DFT results

SiO2 (amorphous, surface OH: 4.1 nm⁻²), band of the bend of OH bonded to Ru and Si (mixed with the bend of OH bonded to Si; one mode per cell) at the reacting site before the step O-H* + O-Ru(EtCp)* → (O)2Ru* + EtCpH (earlier: Ru(EtCp)(dmpd) binds at O-H and loses dmpd as Hdmpd; dmpd = 2,4-dimethylpentadienyl), lateral cell size 1.5 nm² by PBEsol (remark: such values missed their lab check in r2SCAN+rVV10; one small patch, and a learned potential made the glass) => ν̃_harm 1088 cm-1